Computed values

pristine W(110), reaction [S]* + Hf(MeCp)2Me(OMe) → Me* + [S]Hf(MeCp)2(OMe)* (Hf(MeCp)2Me(OMe) = methoxo(methyl)bis(methylcyclopentadienyl)hafnium) at a full inhibitor layer of butanethiol (bound by BuSH → C4H9* + S* + ½ H2; 2.7 per nm²), 1.48 nm² cell, gas at 10 Pa / transition-state theory on optB88-vdW//r2SCAN+rVV10 (remark: not checked against measurements; from a constrained structure, not a true saddle; the product can fall back, so it assumes a further step that takes 1 s; with estimated vibrations) / log10(net TOF / s⁻¹) at 150 °C, without competing reactions -16.1 / log10(net TOF / s⁻¹) at 250 °C, without competing reactions -16.3 / log10(net TOF / s⁻¹) at 350 °C, without competing reactions -16.5